Within ωB97X-D3(BJ), the reactant complex (RC) of the protolysis RhF₆(g) + H₂O₂(g) → Rh(OOH)F₅(g) + HF(g) (on the quartet potential energy surface) is found to have a rhodium–fluorine distance for the bond that the reaction cleaves of 1.97 Å, a Mayer bond order for the rhodium–fluorine bond that undergoes cleavage in the reaction of 0.49, a hydrogen–oxygen distance for the bond that the reaction cleaves of 1.10 Å, a Mayer bond order for the hydrogen–oxygen bond that undergoes cleavage in the reaction of 0.70, a d(Rh–O) for the bond formed by the reaction of 3.72 Å and a Mayer bond order of the Rh–O bond formed in the reaction of 0.00.

The band of the Ti-Cl stretch of Cl bonded to Ti (one mode per cell) at the reacting site before the step TiCl3* → TiCl2* + Cl* (earlier: TiCl4 dissociates at its bond to Cl) on bare Ru(0001) (1.0 nm² cell) was studied in r²SCAN+rVV10 (remark: such values missed their lab check in r2SCAN+rVV10), where its ω_harm equals 445 cm^-1.

Within r²SCAN+rVV10, P42/nmc-phase Hf₀.₅Zr₀.₅O₂ with 3.12% O-site vacancies left uncompensated (epitaxial constraint: polar phase (111), biaxial strain 0%, orientation of lowest energy for this phase, 1 SQS, Hf₁₆Zr₁₆O₆₂) is found to have an average bond distance of Hf to its bonded neighbors of 2.136 Å.

Within transition-state theory with Eckart tunneling on r²SCAN-D4//ωB97X-D3(BJ), the gas-phase abstraction V(N(CH3)2)4 + H → V(CH3NCH2)(N(CH3)2)3 + H2 (remark: not checked against measurements) is found to have a log10 of the high-pressure-limit rate constant (cm³ molecule⁻¹ s⁻¹) at 100 °C of -8.7, a log10 of the high-pressure-limit rate constant (cm³ molecule⁻¹ s⁻¹) at 200 °C of -8.7, a log10 of the high-pressure-limit rate constant (cm³ molecule⁻¹ s⁻¹) at 300 °C of -8.7 and a log10 of the high-pressure-limit rate constant (cm³ molecule⁻¹ s⁻¹) at 400 °C of -8.8.

Within HSE06 ΔSCF on r²SCAN geometries, an O atom (of a hydroxyl; neighbours In at 2.16 Å (which has 6 O), In at 2.28 Å (5 O), In at 2.40 Å (6 O); H at 1.028 Å; 1.03 Å from the defect) at interstitial H (charge -1; as a hydroxyl; nearest metals In at 2.3 Å, In at 2.7 Å, In at 2.7 Å, In at 2.8 Å and In at 3.1 Å) in amorphous In₂O₃ (remark: a learned potential made the glass; it may ionize in a larger cell; metals trap two of the electrons, and in HSE06 such forms are almost never as stable as charge +1; includes a lasting rearrangement of the glass; without the cell's charged background, about 0.2 eV higher per unit of positive charge) is found to have an oxygen 1s core-level binding energy minus its mean value in the film without defects of 0.44 eV.

Within rev-vdW-DF2, an ordered monolayer of the amine C8H19N (R-NH2 → RNH2*, R = octyl) on clean MgO(100) (areal density 4.55 nm⁻², 2-molecule supercell) (remark: not checked against measurements) is found to have a ΔE_rxn per molecule (vs uncoated surface + gas, negative if favourable) of -1.22 eV and an areal reaction energy ΔE/A (uncoated surface and gas as reference, ΔE < 0 favorable) of -5.6 eV/nm².

The reaction O-Fe(C5H5)* + H2 → O-FeH* + CpH (co-reactant's ligand exchange; following O-H* + FeCp2 → O-Fe(C5H5)* + CpH; the grafted Fe is bonded to one O and one OH of the surface) on silanol-terminated SiO₂(101) in the α-cristobalite structure, α_OH = 4.9 OH/nm² (single silanols only) (A = 1.63 nm² per surface cell) was studied in HSE06-D3(BJ)//r²SCAN+rVV10 (remark: not checked against measurements), where its adsorption energy before reaction, E(adsorbed) − E(separated) equals -0.05 eV, its reaction energy after desorption of the gaseous product, relative to the separated reactants equals 1.12 eV, its energy change from separated reactants to products still adsorbed on the surface equals 0.36 eV and its product desorption energy equals 0.76 eV.

an O vacancy filled by one H in amorphous In-W-Zn oxide, In:W:Zn atomic ratio 3:1:2 (E_F = CBM, chemical-potential references ½O₂, ½H₂) was studied in HSE06 (relaxed in HSE06) (remark: a learned potential made the glass; not checked against measurements; single trapped electrons weren't searched, and may be lower in hybrids; at some sites another trap is over 1 eV lower), where its site-to-site variation (standard deviation) of ΔH_f for the defect with charge -1 equals 0.69 eV.

Within rev-vdW-DF2, MoCl₅* + Al* → MoCl₄* + AlCl* on Mo(110) (14.3 Al/nm² precoverage) (in-plane cell area 1.12 nm²) (remark: a lower path, on which other bonds change too, may exist) is found to have a d_TS(Mo-Cl), breaking bond of 3.28 Å, a d_TS(Cl-Al), forming bond of 3.06 Å, a modulus of the imaginary harmonic frequency of the transition structure on a rigid slab of 85 cm^-1, a Q_ads^TS (Bader, net) of -2.97 e and a zero-point energy correction to the forward activation energy of -0.03 eV.

Within DD-r²SCAN + one-dimensional multiphonon theory with HSE06 coupling, a Zn_Ga-Va_N pair in GaN (total magnetization (μB): 0 for q = +2, 1 for q = +1) (remark: one charge is never the lowest (negative U); such values missed their lab check badly, and real capture can be far faster) is found to have a σ_p (direct multiphonon, 300 K, q = +1) of 2.7e-18 cm².

Within rev-vdW-DF2, Ti(CH₃)Cl₃(ads) → Ti(CH₃)Cl₂(ads) + Cl(ads) on TiSi₂(111) (C54 phase, Si termination, Si precoverage 8.8 nm⁻²) (in-plane cell area 1.36 nm²) (remark: this method missed its lab check on clean surfaces' barriers) is found to have a transition-state energy relative to the adsorbed reactant of 0.40 eV, a transition-state energy relative to the gas-phase reactant of -0.08 eV and a transition-state destabilization relative to the clean surface, both energies referenced to the gas (positive = less stable) of 0.24 eV.

the product complex of the gas-phase ligand exchange Sn(N(CH3)2)4 + Al(CH3)3 → Sn(N(CH3)2)3(CH3) + Al(N(CH3)2)(CH3)2 (calculated as a singlet) was studied in ωB97X-D3(BJ), where its tin–nitrogen distance for the bond that the reaction cleaves equals 2.40 Å, its Mayer bond order for the tin–nitrogen bond that undergoes cleavage in the reaction equals 0.39, its aluminum–carbon distance for the bond that the reaction cleaves equals 4.03 Å, its Mayer bond order for the aluminum–carbon bond that undergoes cleavage in the reaction equals 0.00, its d(Sn–C) for the bond formed by the reaction equals 2.13 Å and its Mayer bond order of the Sn–C bond formed in the reaction equals 1.16.

A Ti_Hf-Hᵢ pair in m-HfO₂ (total magnetization (μB): 1 for q = -2, 2 for q = -3) was studied in HISS (remark: the pair isn't bound at some charges; the host also self-traps holes; such values missed their lab check), where its emission linewidth at 0 K for hole capture by the -3 charge state equals 0.59 eV.

Within B3LYP-D4/C-PCM with 12 explicit outer waters, the [NbO(C₂H₄NO₂)(C₂H₅NO₂)(OH)₂] species in an aqueous medium (octahedral, singlet, ligand bound by 1 amine N and 2 carboxyl O, protonated at amine N; ligand, in any protonation state: glycinate) is found to have a mean Nb–O_carboxyl distance of 2.186 Å, a d_av(Nb–N_amine) of 2.332 Å, an average Nb=O bond length of 1.751 Å, a d_avg(Nb–OH) of 1.933 Å, a hydrogen-bond number N_HB (donor: solute, acceptor: outer waters) of 5 and a count of accepted hydrogen bonds from outer-sphere water of 7.

the aqueous ([Sn(HPO₄)(OH)₃(H₂O)₂]⁻ + 2 H⁺)/([Sn(HPO₄)(OH)(H₂O)]⁻ + 3 H₂O) half-cell (n = 2) (ligand, in any protonation state: phosphate) was studied in DLPNO-CCSD(T)/CBS//B3LYP-D4 plus ωB97M-V/SMD solvation with no outer waters (remark: the same calculation in ωB97M-V/SMD missed its lab check; the method's mean absolute error on like measurements is 0.29 V), where its E⁰ vs. standard hydrogen electrode equals 0.30 V.

An O atom (of a hydroxyl; neighbours In at 2.21 Å (which has 5 O), In at 2.26 Å (6 O), In at 2.37 Å (6 O); H at 0.966 Å; 0.97 Å from the defect) at interstitial H (charge +1; as a hydroxyl; nearest metals Ga at 2.7 Å, In at 2.8 Å, In at 2.8 Å, In at 2.8 Å and Zn at 2.9 Å) in amorphous phase of In-Ga-Zn-O with 3:1:2 cation stoichiometry (smeared by 1 eV, energy axis anchored to the peak position measured for ZnO) was studied in LAK with a full core hole on r²SCAN geometries (remark: such values missed their lab check; a learned potential made the glass; includes a lasting rearrangement of the glass), where its O K-edge onset energy (σ = 0.25 Mb) equals 532.97 eV, its O K-edge XAS centroid (528–548 eV) equals 539.13 eV, its O K-edge NEXAFS peak position (1st of 3) equals 534.9 eV, its hν at the 2nd of 3 O K-edge absorption maxima equals 541.0 eV and its photon energy at the 3rd of 3 O K-edge absorption maxima equals 544.1 eV.